First-principles data

| crystal | symmetry | case | theory | average DOS within approximately ±0.4 eV of the Fermi level [states/eV per atom] |
|---|---|---|---|---|
| cubic Rh7Sn | #225 | point defect Pb(Sn), 1 in every 4 substituted | MS-PBEl | 1.019 |